First-principles data

| Compound | Space group | System | Functional | Remark | Result | experiment |
|---|---|---|---|---|---|---|
| ordered Cs₀.₈Rb₀.₂F | I4/m, no. 87 | - | HSE | - | computed VBM–CBM gap 7.3 eV | - |
| GeO₂ grown in a hydrogen ambient (10^0 bar, 1250 °C, anion share 1) with Al at a doping level of 10^15.6 cm⁻³ and given a post-growth anneal at 900 °C | - | - | VASP (PBEsol) | hydrogen from H2 or its compound with the anion, whichever gives it the lower chemical potential | acceptor ionization energy 0.112 eV | - |
| α-quartz-type GaAsO4 | P3121 | - | r²SCAN | - | computed smallest valence-to-conduction band separation at the same k-point 4.11 eV | - |
| ThBi | Pm-3m | (211) surface | r²SCAN | - | work function Φ 3.5 eV | - |
| Si: silicon with 2 B and 1 F added, and 1 Si removed, in charge state −1, structure 7853f9 | - | - | r²SCAN | - | energy change from the start -0.57 eV | - |
| NiSe₂ | P-3m1, no. 164 | (001)-oriented surface, nonmagnetic calculation | r2SCAN+rVV10 | - | work function Φ 5.3 eV | - |
| BiCdO₂I | Amm2, no. 38 | - | r2SCAN with spin-orbit coupling | - | r²SCAN conduction-band-edge Rashba constant 1.25 eV Å; single-axis share of the spin texture at the conduction band minimum in r²SCAN 54 %; r2SCAN overall share of conduction-band-edge spins along a single axis 53 %; r2SCAN VBM valley splitting 0.000 meV | - |
| LiBa₂P | P6₃/mmc, no. 194 | (0001)-oriented surface | PET-MAD | - | MLIP transition-state energy for N₂ dissociation on MLIP-relaxed structures 1.16 eV; ΔE_ads of undissociated N₂ (relaxed and computed with an ML potential) -1.04 eV; dissociative adsorption energy of N₂ with fragments on neighboring sites, relaxed and evaluated with a machine-learned potential 0.85 eV | - |
| Ba2Ni2Br | P-6m2 | - | r²SCAN | the magnetic order is undecided | total magnetic moment per atom 0.1 μB/atom | - |
| KAlSi | P4/nmm, no. 129 | (001)-oriented surface | GGA-PBE | - | work function Φ 1.6 eV | - |
| AgHgSeBr | Pmma, no. 51 | (010)-oriented surface | r2SCAN+rVV10 | - | electron affinity (semilocal DFT) 4.59 eV; IE (semilocal DFT) 5.79 eV | - |
| ScTiV₂Ge₂ | P4mm, no. 99 | - | r²SCAN | - | V/N 16 Å³ per atom | - |
| Pt₂B | P6₃/mmc, no. 194 | - | r²SCAN | - | E_form -0.2 eV per atom | - |
| RbTh₄As₅ | R-3m, no. 166 | (0001)-oriented surface | GGA-PBE | - | E_surf 0.4 J m⁻² | - |
| rock-salt YSb | Fm-3m, no. 225 | - | GGA-PBE | - | density ρ 5.86 g cm⁻³; crystal binding energy relative to isolated atoms 4.62 eV per atom; DOS at the Fermi level 0.14 per eV per atom | density = 5.97 g/cm³ (298 K), cohesive energy = 911 kJ/mol, or 4.72 eV per atom (heats of formation) |
| GaAs, doped with 10^17 cm⁻³ Be, grown at 750 °C with anion share 0 | - | - | Our DFT code (r2SCAN) | in holes, at the solubility limit | doping limit in cm⁻³ (log10) 19.59 | - |